Simulation summary

trigonal Zn2NiRe2TeO14 in P-3 by HSE06 hybrid DFT → theoretical minimum direct energy gap 2.67 eV, theoretical band gap in the presence of spin-orbit coupling 2.67 eV